First-principles data

- cubic AgAuSn (F-43m), (110) face, 11.3 Å film: mBEEF vacuum work function 4.6 eV
- monoclinic Ba2Pt2Al3 (C2/m): GGA-PBEsol S-wave velocity of the polycrystalline material 2.039 km/s, θD^el 237.4 K
- trigonal Ga3AlP4 (P3m1): B1WC computed widest band gap in the vicinity of the Fermi level 2.260 eV, computed electronic gap between occupied and empty levels 2.260 eV
- monoclinic Cs2Cu6S2TeSe (Cm): r²SCAN computed bandgap 1.6 eV
- Ta4Nb5W (Amm2): r²SCAN average distance from Nb to its 8 nearest neighbors 2.846 Å
- Ti3W3Al2 (R32), (10-10) surface, 4.1 Å film: optB88-vdW (remark: doubtful: it includes the strain energy of another functional's geometry) surface energy γ 2.2 J/m^2
- RbGaHf2O6 (P4/mmm): r²SCAN a 5.970 Å, cell length c 4.044 Å
- hexagonal Hf3Ti7Ga3Sb3 (P-62m): r²SCAN a 7.964 Å, cell length c 5.349 Å
- tetragonal LaScPd2 (P4/mmm), (110) face, 11.9 Å film: r2SCAN+SOC surface energy γ 0.9 J/m^2
- triclinic Y3Au7Ga4 (P-1), neutral Au vacancy (next to 6 Au, 2 Ga and 4 Y), 28-atom cell: HSE (remark: doubtful: a label or description may not fit the structure that was computed) electronic density of states near the Fermi level (within about 0.4 eV) 0.378 states/eV per atom
- CaPtAs (P-6m2): r²SCAN electronic density of states near the Fermi level (within about 0.4 eV) 0.416 states/eV per atom
- MgLa2Ga2, (100) film, about 8 Å thick (on the ordered crystal's own axes), with Si for the outermost Ga: HSE electronic density of states near the Fermi level (within about 0.2 eV) 0.513 states/eV per atom